Simulation summary

- K2NaPaO4 (P2/m): r2SCAN with spin–orbit coupling r2SCAN band gap with spin-orbit coupling 3.29 eV
- BaZr(BO3)2 (R-3c, No. 167): r2SCAN with spin–orbit coupling r2SCAN band gap with spin-orbit coupling 4.86 eV
- NaSnBrCl2 (P21/m, No. 11): r2SCAN with spin–orbit coupling r2SCAN band gap with spin-orbit coupling 2.80 eV
- YScO3 (Imma, No. 74): r2SCAN with spin–orbit coupling r2SCAN band gap with spin-orbit coupling 4.20 eV; vs experiment: YScO3 (phase not stated): band gap = 5.8 eV (film, co-sputtered on Ge)